Calculated properties

aluminum nitride, nitrogen-silicon pair (Nᵢ–Si(Al)), charge -1, spin 1/2, about C1 symmetry, nucleus: N with 3 Al at 1.84 to 1.95 Å and 1 Si at 1.85 Å, 1.85 Å from the atom with the most spin | HSE06 hybrid DFT (remark: this charge is never the stable one) | ¹⁴N HFC principal value Aii (lowest in magnitude): 29.9 MHz | ¹⁴N principal hyperfine coupling constant (middle by magnitude): 30.0 MHz | principal ¹⁴N hyperfine coupling constant of largest magnitude: 38.7 MHz | core spin-polarisation contribution to the ¹⁴N Fermi contact term: -2.17 MHz
wurtzite GaN [P63mc], interstitial Rh, charge +2, spin 1/2, about Cs symmetry, nucleus: N with 4 Ga at 1.94 to 2.06 Å and 1 Rh at 2.28 Å, 2.28 Å from the atom with the most spin | HSE06 hybrid DFT | ¹⁴N HFC principal value Aii (lowest in magnitude): 34.3 MHz | ¹⁴N principal hyperfine coupling constant (middle by magnitude): 34.3 MHz | principal ¹⁴N hyperfine coupling constant of largest magnitude: 49.5 MHz | core spin-polarisation contribution to the ¹⁴N Fermi contact term: -4.59 MHz